Computed values

Crystal & Space group & Case & measured & Method & Remark & Result \\
\hline
(1 1 0) CsCl-type AlRu surface & - & 4.2 Å film & - & BLYP & - & density of states within about 0.2 eV of the Fermi level 1.475 states/eV per atom \\
Ge$_{2}$SiH & - & free-standing 2D crystal, with Br for the outermost H & - & PBEsol & - & mean distance to the nearest neighbour 2.338 Å; height between the outermost atoms 11.85 Å; distance from a replaced site to the nearest atom of the rest of the film 2.221 Å \\
In5AlN6 & Cm & Hg substituting for In (site 4 of 5), 1 in 15 & - & PBEsol & doubtful & net spin moment of the cell 0.332 μB; largest spin moment on one atom 0.043 μB \\
zinc-blende InAs & F-43m & (110) surface, 8.8 Å film & surface energy = 0.43 J/m² (single crystal, (110) face, indentation) & RPBE & doubtful: it includes the strain energy of another functional's geometry & surface energy 0.34 J/m2 \\
RbAgHfTe$_{3}$ & #11 & - & - & PET-OMat-S (machine-learned potential) & - & energy of formation -0.78 eV/atom \\
InScZnO$_{4}$ & #160 & neutral scandium-on-zinc antisite (Sc$_{Zn}$), 28-atom cell, from the pure elements & - & SevenNet-l3i5+D3(BJ) (machine-learned potential) & - & defect formation energy -4.25 eV \\
ordered W$_{0.5}$Mo$_{0.5}$STe & #156 & neutral molybdenum-on-tungsten antisite (Mo$_{W}$), 24-atom cell & - & PBE+D3(BJ) & - & mean outward shift of the defect site's first shell of neighbours -0.002 Å; largest shift of a host atom 0.012 Å \\
(10$\bar{1}$0) δ-AuSn surface & - & 11.3 Å film & - & PET-MAD-S 1.6 (machine-learned potential) & - & surface energy 0.69 J/m2 \\
(1 0 0) Ni$_{2}$GaSb surface & #31 & 7.3 Å film & - & PBEsol & - & work function 4.60 eV \\
SrGa$_{2}$Al$_{2}$ & #12 & - & - & PBEsol & - & volume 21.4 Å³/atom \\
NaBiSe2 & Fd-3m & (001) surface, 15.1 Å film & - & PBEsol & - & ionization energy 4.92 eV \\
ordered WS$_{0.25}$Se$_{1.75}$ & #156 & bromine-for-selenium substitution (Br$_{Se}$) (site 2 of 7), 1 in 21 & - & PBE+D3(BJ) & doubtful & net spin moment of the cell 0.182 μB; largest spin moment on one atom 0.030 μB \\
ordered Sr$_{0.5}$Ca$_{0.5}$Zr$_{0.5}$Ti$_{0.5}$O$_{3}$ & #82 & - & - & PBEsol & doubtful: it includes the strain energy of another functional's geometry & energy of mixing from Sr2ZrTiO6 and Ca2ZrTiO6 in the I4/m structure 2.109 meV/atom \\
MnBiSbTe$_{4}$ & #160 & free-standing 2D crystal, 1 layer & - & r2SCAN & doubtful: it includes the strain energy of another functional's geometry & energy of formation -0.28 eV/atom \\
(11$\bar{2}$0) Na$_{2}$PtC$_{2}$ surface & #164 & 6.8 Å film & - & PBE & - & ionization energy 3.66 eV \\
bcc Fe & Im-3m & (001) surface, 5.7 Å film & work function = 4.4 eV ((001) face, approximate value) & r2SCAN & - & work function 3.76 eV \\
KNaSe & F-43m & (110) surface, 10.3 Å film & - & r2SCAN & - & electron affinity 1.54 eV \\
(1 1 0) NiCu$_{3}$ surface & #47 & 4.2 Å film & - & r2SCAN & doubtful & density of states within about 0.2 eV of the Fermi level 0.657 states/eV per atom \\
Hf5Sb4 & P63/mcm & Ta substituting for Hf (14-fold site), 1 in 20 & - & PET-OMAD-S (machine-learned potential) & - & substitution energy 1.07 eV \\
SnGeO4 & I41/a & (001) surface, 8.2 Å film & - & PBE & - & mean distance to the nearest neighbour 1.854 Å; distance between the film's outermost nuclei 7.434 Å; shortest distance between two atoms 1.808 Å \\
(1 0 0) Hf$_{3}$C$_{2}$N surface & #12 & 13.7 Å film & - & PBE & doubtful: it includes the strain energy of another functional's geometry & surface energy 1.57 J/m2 \\
ReW$_2$NbS$_8$ & Pmm2 & Ta replacing W (Ta$_\text{W}$) (site 2 of 2), 1/4 substitution & - & r2SCAN+rVV10 & doubtful: it includes the strain energy of another functional's geometry & substitution energy -0.85 eV \\
(1 0 0) Ni$_{2}$MnGa surface & #139 & 3.7 Å film & - & PBE & - & net moment 1.12 μB/atom \\
WB4 & Immm & neutral B vacancy, 40-atom cell & - & PBEsol & - & mean outward shift of the defect site's first shell of neighbours 0.067 Å; largest shift of a host atom 0.202 Å \\